| formula | method | remark | Si–V pair migration energy along [1-10] (Al sites) [eV] | Si–V pair migration energy along [11-1] (Al sites) [eV] | energy barrier for Si interstitial or interstitialcy migration along [1-10] [eV] | energy barrier for Si interstitial or interstitialcy migration along [11-1] [eV] |
|---|---|---|---|---|---|---|
| migration of Si along a Σ3 [1-10](112) symmetric tilt grain boundary in fcc-Al | DFT-PBEsol | the same calculation in r2SCAN missed its lab check | 0.56 | 0.66 | 0.38 | 0.80 |